{"compound": "aluminum antimonide", "system": "point defect Cu_i, defects of charge +1 at 1 × 10²⁰ cm⁻³, no scattering by free electrons or holes", "method": "r2SCAN + T-matrix and Boltzmann transport", "remark": "this method missed its lab check on dopants that give free carriers; the defect's scattering is probably a little low", "mean phonon-defect scattering rate at 0.5 THz (force-constant perturbation only) [ns⁻¹]": 0.0094, "mean phonon-defect scattering rate at 1 THz (force-constant perturbation only) [ns⁻¹]": 0.25, "mean phonon-defect scattering rate at 1.5 THz (force-constant perturbation only) [ns⁻¹]": 6.1, "mean phonon-defect scattering rate at 2 THz (force-constant perturbation only) [ns⁻¹]": 25, "mean phonon-defect scattering rate at 3 THz (force-constant perturbation only) [ns⁻¹]": 34}